Relaxed structures from a DFT study of a free-standing (11-20) film of 12 cation layers cut from hexagonal (P-3m1) La2O3; indexed on a 3.9 × 3.9 × 6.1 Å cell, bare

They can include metastable forms, forms that only their symmetry keeps from distorting, and reference structures, such as a clean host or a free molecule. Many lattices were held, and may come from another functional. Learned potentials proposed many of the starting structures, and made any amorphous part.

A film (24 La and 36 O atoms), relaxed in r2SCAN+rVV10:
60
Lattice="6.0785 0 0 0 6.8025 0 0 0 35.7" pbc="T T F"
O 3.892 2.344 6.979
O 2.203 4.5 7.011
La 1.619 2.317 7.107
La 4.538 4.615 7.169
O 5.98 6.679 7.46
O 6.065 3.44 8.822
La 4.62 1.16 8.903
O 2.161 1.216 8.963
O 3.865 5.639 9.044
La 1.453 5.67 8.958
O 0.025 0.004 11.011
La 1.511 2.248 11.002
O 3.955 2.278 10.969
O 2.115 4.499 10.993
La 4.56 4.54 11.009
O 2.162 1.137 12.937
La 4.6 1.137 12.926
O 6.07 3.392 12.948
La 1.479 5.664 12.935
O 3.923 5.664 12.941
La 1.496 2.261 14.911
O 3.934 2.261 14.906
O 2.149 4.527 14.905
La 4.587 4.526 14.909
O 0.007 6.797 14.903
O 2.151 1.126 16.87
La 4.592 1.127 16.865
O 0.003 3.393 16.866
La 1.494 5.661 16.866
O 3.935 5.662 16.87
La 1.494 2.259 18.835
O 3.935 2.26 18.831
O 2.152 4.526 18.83
La 4.592 4.527 18.834
O 0.004 6.794 18.834
O 2.151 1.123 20.794
La 4.589 1.123 20.79
O 0.009 3.393 20.797
La 1.498 5.66 20.79
O 3.936 5.66 20.795
La 1.482 2.259 22.766
O 3.926 2.259 22.759
O 2.165 4.535 22.763
La 4.603 4.534 22.773
O 6.073 6.789 22.751
O 2.119 1.093 24.706
La 4.564 1.134 24.69
O 0.03 3.4 24.689
La 1.515 5.644 24.699
O 3.96 5.674 24.732
O 3.87 2.231 26.656
La 1.458 2.263 26.742
O 2.166 4.61 26.738
La 4.626 4.554 26.796
O 6.072 0.032 26.878
O 5.985 3.271 28.241
La 4.544 1.207 28.531
La 1.625 5.712 28.594
O 2.209 1.092 28.69
O 3.897 5.739 28.721

A film (24 La and 36 O atoms), relaxed in r2SCAN+rVV10:
60
Lattice="6.0785 0 0 0 6.8025 0 0 0 35.9" pbc="T T F"
O 3.871 2.336 7.009
O 2.182 4.491 7.039
La 1.598 2.308 7.137
La 4.518 4.606 7.197
O 5.961 6.673 7.49
La 4.6 1.152 8.934
O 6.046 3.431 8.851
O 2.141 1.207 8.993
La 1.433 5.662 8.987
O 3.845 5.63 9.072
La 1.491 2.242 11.032
O 3.935 2.273 10.998
O 2.094 4.494 11.023
La 4.54 4.535 11.04
O 0.003 6.8 11.042
O 2.141 1.131 12.968
La 4.58 1.131 12.956
O 6.05 3.386 12.978
La 1.459 5.658 12.966
O 3.902 5.657 12.971
La 1.477 2.255 14.942
O 3.914 2.256 14.937
O 2.129 4.521 14.938
La 4.567 4.522 14.94
O 6.063 6.791 14.933
O 2.131 1.119 16.9
La 4.572 1.12 16.896
O 6.064 3.387 16.9
La 1.475 5.654 16.901
O 3.916 5.655 16.902
La 1.476 2.254 18.866
O 3.915 2.253 18.862
O 2.135 4.522 18.865
La 4.573 4.521 18.868
O 6.06 6.788 18.867
O 2.132 1.117 20.831
La 4.576 1.116 20.82
O 6.074 3.392 20.818
La 1.478 5.648 20.833
O 3.914 5.651 20.834
La 1.479 2.256 22.786
O 3.932 2.268 22.776
O 2.132 4.522 22.803
La 4.577 4.535 22.807
O 6.037 6.776 22.797
O 2.142 1.102 24.692
La 4.563 1.113 24.719
O 6.054 3.407 24.817
La 1.49 5.649 24.784
O 3.909 5.642 24.784
O 0.09 0 26.615
O 3.834 2.207 26.694
La 1.441 2.185 26.757
La 4.555 4.505 26.772
O 2.181 4.589 26.888
O 5.98 3.22 28.252
La 1.098 5.628 28.594
O 2.189 0.853 28.694
La 4.474 1.271 28.657
O 4.905 5.901 28.891

A film (24 La and 36 O atoms), relaxed in r2SCAN+rVV10:
60
Lattice="6.0785 0 0 0 6.8025 0 0 0 36" pbc="T T F"
O 4.909 2.52 6.995
O 2.194 4.275 7.2
La 4.48 4.693 7.238
La 1.102 2.25 7.29
O 5.983 6.642 7.636
O 2.182 1.214 8.997
La 4.558 1.13 9.113
La 1.445 5.611 9.131
O 3.836 5.636 9.197
O 0.087 3.43 9.267
O 6.061 0.034 11.073
La 1.492 2.273 11.1
O 3.911 2.266 11.099
O 2.143 4.527 11.196
La 4.565 4.539 11.17
O 2.133 1.151 13.082
La 4.578 1.163 13.08
O 6.034 3.404 13.09
La 1.48 5.688 13.099
O 3.932 5.699 13.109
O 6.073 0.023 15.066
La 1.478 2.278 15.051
O 3.914 2.281 15.051
O 2.132 4.549 15.054
La 4.576 4.548 15.065
O 2.135 1.152 17.018
La 4.575 1.151 17.015
O 6.061 3.418 17.017
La 1.478 5.687 17.02
O 3.916 5.686 17.021
O 6.061 0.017 18.983
La 1.478 2.286 18.981
O 3.916 2.285 18.98
O 2.135 4.553 18.982
La 4.575 4.552 18.985
O 2.132 1.147 20.946
La 4.577 1.146 20.935
O 6.074 3.423 20.934
La 1.479 5.679 20.949
O 3.914 5.682 20.95
O 6.036 0.002 22.91
La 1.48 2.285 22.902
O 3.933 2.297 22.892
O 2.134 4.552 22.918
La 4.579 4.563 22.921
O 2.144 1.126 24.805
La 4.565 1.138 24.831
O 6.06 3.434 24.928
La 1.492 5.674 24.899
O 3.912 5.667 24.9
O 0.089 0.027 26.732
O 3.837 2.234 26.805
La 1.445 2.21 26.869
La 4.558 4.53 26.887
O 2.183 4.614 27.003
O 5.983 3.242 28.365
La 1.102 5.651 28.71
O 2.194 0.874 28.801
La 4.48 1.292 28.765
O 4.909 5.922 29.005
